Computed values

When Ag<sub>2</sub>TaV<sub>2</sub>Se<sub>6</sub> [C2/m] is calculated with r²SCAN, the magnetic moment is 0.00 μB per atom.